| Compound | Space group | System | Functional | Remark | Result |
|---|---|---|---|---|---|
| Ag2ScAl | Fm-3m | - | r2SCAN+SOC | not checked against measurements | ballistic conductance per unit area across the (001) plane 0.505 ×10¹⁵ S/m²; ballistic conductance per unit area across the (110) plane 0.521 ×10¹⁵ S/m²; ballistic conductance per unit area across the (111) plane 0.556 ×10¹⁵ S/m²; average Sharvin conductance per unit area over all plane orientations 0.530 ×10¹⁵ S/m² |
| Lu2Pt | Pnma | r2SCAN-relaxed structure, b < a < c | HSE06 | - | ballistic conductance per unit area across the (111) plane 0.364 ×10¹⁵ S/m² |
| CsCl-type LaZn | Pm-3m | structure optimized with r2SCAN | LAK | the lattice has imaginary phonons at 295 K in one or more functionals | ballistic conductance per unit area across the (001) plane 0.560 ×10¹⁵ S/m²; ballistic conductance per unit area across the (110) plane 0.610 ×10¹⁵ S/m²; ballistic conductance per unit area across the (111) plane 0.626 ×10¹⁵ S/m² |
| Nb4B3C2 | Cmcm | r2SCAN structure, axes c < a < b | r²SCAN | - | ballistic conductance per unit area across the (001) plane 0.431 ×10¹⁵ S/m²; ballistic conductance per unit area across the (100) plane 0.424 ×10¹⁵ S/m²; ballistic conductance per unit area across the (010) plane 0.167 ×10¹⁵ S/m²; ballistic conductance per unit area across the (110) plane 0.423 ×10¹⁵ S/m²; ballistic conductance per unit area across the (101) plane 0.414 ×10¹⁵ S/m²; ballistic conductance per unit area across the (011) plane 0.430 ×10¹⁵ S/m² |
| Ru2Al3 | I4/mmm | - | LAK | not checked against measurements | ballistic conductance per unit area across the (001) plane 0.285 ×10¹⁵ S/m²; ballistic conductance per unit area across the (100) plane 0.485 ×10¹⁵ S/m²; ballistic conductance per unit area across the (110) plane 0.510 ×10¹⁵ S/m²; ballistic conductance per unit area across the (101) plane 0.478 ×10¹⁵ S/m²; ballistic conductance per unit area across the (111) plane 0.507 ×10¹⁵ S/m²; average Sharvin conductance per unit area over all plane orientations 0.439 ×10¹⁵ S/m² |
| ε-Au3In | - | at the r2SCAN equilibrium geometry, lattice constants ordered a < c < b | r²SCAN | - | ballistic conductance per unit area across the (111) plane 0.803 ×10¹⁵ S/m² |
| CuAu I | - | - | LAK | not checked against measurements; the lattice has imaginary phonons at 295 K in one or more functionals | ballistic conductance per unit area across the (001) plane 0.874 ×10¹⁵ S/m²; ballistic conductance per unit area across the (100) plane 1.01 ×10¹⁵ S/m²; ballistic conductance per unit area across the (110) plane 0.963 ×10¹⁵ S/m²; ballistic conductance per unit area across the (101) plane 0.929 ×10¹⁵ S/m²; ballistic conductance per unit area across the (111) plane 0.980 ×10¹⁵ S/m²; average Sharvin conductance per unit area over all plane orientations 0.955 ×10¹⁵ S/m² |
| zirconium carbosulfide MAX phase | - | structure optimized with r2SCAN | LAK | - | ballistic conductance per unit area across the (0001) plane 0.168 ×10¹⁵ S/m²; ballistic conductance per unit area across the (10-10) plane 0.289 ×10¹⁵ S/m²; ballistic conductance per unit area across the (11-20) plane 0.287 ×10¹⁵ S/m²; ballistic conductance per unit area across the (10-11) plane 0.286 ×10¹⁵ S/m² |
| lutetium dodecaboride (LuB12) | Fm-3m | structure optimized with r2SCAN | HSE06 | - | ballistic conductance per unit area across the (001) plane 0.364 ×10¹⁵ S/m²; ballistic conductance per unit area across the (110) plane 0.414 ×10¹⁵ S/m²; ballistic conductance per unit area across the (111) plane 0.423 ×10¹⁵ S/m² |
| LaRh3B2 | P6/mmm | r2SCAN structure | HSE06 | - | ballistic conductance per unit area across the (0001) plane 1.06 ×10¹⁵ S/m²; ballistic conductance per unit area across the (10-10) plane 0.404 ×10¹⁵ S/m²; ballistic conductance per unit area across the (11-20) plane 0.408 ×10¹⁵ S/m²; ballistic conductance per unit area across the (10-11) plane 0.923 ×10¹⁵ S/m² |
| Ni3Sn | Pmmn | axes labelled so that a is shorter than b | r²SCAN | not checked against measurements | ballistic conductance per unit area across the (001) plane 0.753 ×10¹⁵ S/m²; ballistic conductance per unit area across the (100) plane 0.771 ×10¹⁵ S/m²; ballistic conductance per unit area across the (010) plane 0.674 ×10¹⁵ S/m²; ballistic conductance per unit area across the (110) plane 0.760 ×10¹⁵ S/m²; ballistic conductance per unit area across the (101) plane 0.809 ×10¹⁵ S/m²; ballistic conductance per unit area across the (011) plane 0.699 ×10¹⁵ S/m² |
| L21 Ni2VGa | - | structure optimized with r2SCAN | LAK | the lattice has imaginary phonons at 295 K in one or more functionals | ballistic conductance per unit area across the (001) plane 0.656 ×10¹⁵ S/m²; ballistic conductance per unit area across the (110) plane 0.673 ×10¹⁵ S/m²; ballistic conductance per unit area across the (111) plane 0.697 ×10¹⁵ S/m² |
| ZrCu2Cd | Fm-3m | structure optimized with r2SCAN | LAK | - | ballistic conductance per unit area across the (001) plane 0.440 ×10¹⁵ S/m²; ballistic conductance per unit area across the (110) plane 0.464 ×10¹⁵ S/m²; ballistic conductance per unit area across the (111) plane 0.483 ×10¹⁵ S/m² |
| Sr3Rh8B6 | Fmmm | r2SCAN-optimized geometry with lattice parameters a < b < c | PBEsol | - | ballistic conductance per unit area across the (001) plane 0.329 ×10¹⁵ S/m²; ballistic conductance per unit area across the (100) plane 0.355 ×10¹⁵ S/m²; ballistic conductance per unit area across the (010) plane 0.307 ×10¹⁵ S/m²; ballistic conductance per unit area across the (110) plane 0.339 ×10¹⁵ S/m²; ballistic conductance per unit area across the (101) plane 0.363 ×10¹⁵ S/m²; ballistic conductance per unit area across the (011) plane 0.348 ×10¹⁵ S/m² |
| Hf3Au2Al | Fd-3m | structure optimized with r2SCAN | r2SCAN+SOC | - | ballistic conductance per unit area across the (001) plane 0.213 ×10¹⁵ S/m²; ballistic conductance per unit area across the (110) plane 0.214 ×10¹⁵ S/m²; ballistic conductance per unit area across the (111) plane 0.212 ×10¹⁵ S/m² |
| rock-salt titanium carbide | - | - | r2SCAN+SOC | not checked against measurements | ballistic conductance per unit area across the (001) plane 0.302 ×10¹⁵ S/m²; ballistic conductance per unit area across the (110) plane 0.319 ×10¹⁵ S/m²; ballistic conductance per unit area across the (111) plane 0.332 ×10¹⁵ S/m²; average Sharvin conductance per unit area over all plane orientations 0.321 ×10¹⁵ S/m² |